DFT results

r2SCAN+rVV10 with HSE06 band edges run on ZnSe(110) [F-43m] on Cs2O(0001) [R-3m] finished: valence offset (film less substrate) = -2.03 eV, conduction offset (film less substrate) = -1.96 eV
r2SCAN+rVV10 with HSE06 band edges run on F-43m AlP(110) on Pmc21 ScAlN2(110) [wurtzite (10-10)] finished: valence offset (film less substrate) = 1.18 eV, conduction offset (film less substrate) = -0.767 eV